Q: What does RPBE give for interstitial O at the asymmetric 70° grain boundary (10 -6 -4 1)/(8 -6 -2 -9) in hcp Ru (site ranked 85 of 137 from the most stable by a learned potential, 0.99 solute atoms per nm²) (remark: not checked against measurements)?
A: The segregation energy from its most stable site in bulk Ru (negative if bound) is -0.83 eV.